Simulation summary

TaPtSi (Pnma) (-0.75% (001) biaxial strain) was studied in MACE-MPA-0 (machine-learned potential), where its strain energy equals 2.158 meV atom⁻¹ and its average in-plane stress (σ_xx + σ_yy)/2 (tensile > 0) equals -3.118 GPa.

Ba6Se4S (C2/m) (+2% (100) biaxial strain) was studied in PET-OMat-S (machine-learned potential), where its strain energy equals 4.950 meV atom⁻¹ and its average in-plane stress (σ_xx + σ_yy)/2 (tensile > 0) equals 0.980 GPa.

Within DFT-PBEsol, NaIn4I5 (R-3m) (+1.2% (0001) biaxial strain) is found to have a strain energy of 0.493 meV atom⁻¹ and an average in-plane stress (σ_xx + σ_yy)/2 (tensile > 0) of 0.171 GPa.

AuZn5 (P21/m) (-0.75% (010) biaxial strain) was studied in PET-OMat-S (machine-learned potential), where its strain energy equals 0.441 meV atom⁻¹ and its average in-plane stress (σ_xx + σ_yy)/2 (tensile > 0) equals -0.585 GPa.

Within WC, BaZrO3 (I4/mcm) (strained +2.25% in shear between [100] and [001]) is found to have a strain energy of 1.755 meV atom⁻¹ and a shear stress τ of 1.836 GPa.

Within MACE-MPA-0 (machine-learned potential), MnCo (Pm-3m) (+4.5% uniaxial strain along [001], other dimensions held) is found to have a strain energy of 18.20 meV atom⁻¹ and a σ (uniaxial, tension positive) of 10.32 GPa.

Nb2W5 (R-3m) (+2% (11-20) biaxial strain) was studied in MACE-MPA-0 (machine-learned potential), where its strain energy equals 18.14 meV atom⁻¹ and its average in-plane stress (σ_xx + σ_yy)/2 (tensile > 0) equals 8.372 GPa.

Within PET-OMat-S (machine-learned potential), La2Au2CuPt3 (Cm) (+1.2% (001) biaxial strain) is found to have a strain energy of 2.182 meV atom⁻¹ and an average in-plane stress (σ_xx + σ_yy)/2 (tensile > 0) of 1.368 GPa.

Within GAM, KYbBr3 (Pm-3m) (+1.5% (111) biaxial strain) (remark: 4f levels left out) is found to have a strain energy of 1.160 meV atom⁻¹ and an average in-plane stress (σ_xx + σ_yy)/2 (tensile > 0) of 0.419 GPa.

Within DFT-r2SCAN, MgZn5Se2Te4 (P3m1) (+0.75% uniaxial deformation along [1-100]) is found to have a strain energy of 0.271 meV atom⁻¹ and a σ (uniaxial, tension positive) of 0.475 GPa.

Sc2HfNiCu2Al3 (Amm2) ((001) in-plane biaxial strain of +3.6%, no out-of-plane cell relaxation) was studied in PET-OMat-S (machine-learned potential), where its strain energy equals 28.71 meV atom⁻¹ and its average in-plane stress (σ_xx + σ_yy)/2 (tensile > 0) equals 7.182 GPa.

Pd7Al (I4/mmm) (+0.8% biaxial strain in the (001) plane) was studied in MACE-MPA-0 (machine-learned potential), where its strain energy equals 0.628 meV atom⁻¹ and its average in-plane stress (σ_xx + σ_yy)/2 (tensile > 0) equals 0.802 GPa.

Within PET-MAD-S 1.6 (machine-learned potential), CoPtPd2Si5 (P3m1) (-1.5% uniaxial deformation along [0001]) is found to have a strain energy of 1.436 meV atom⁻¹ and a σ (uniaxial, tension positive) of -1.633 GPa.

PtAg3 (Pm-3m) (+2.4% shear strain between [001] and [110]) was studied in EAM (force field), where its strain energy equals 1.842 meV atom⁻¹ and its shear stress τ equals 1.543 GPa.

Within CHGNet 0.3.0 (machine-learned potential), IrCr2SbO8 (Cmmm) (+1.5% uniaxial strain along [001], other dimensions held) is found to have a strain energy of 2.500 meV atom⁻¹ and a σ (uniaxial, tension positive) of 4.851 GPa.

Within N12, Ga4P2AsSb (P3m1) (+3% (0001) biaxial strain) is found to have a strain energy of 18.85 meV atom⁻¹ and an average in-plane stress (σ_xx + σ_yy)/2 (tensile > 0) of 4.417 GPa.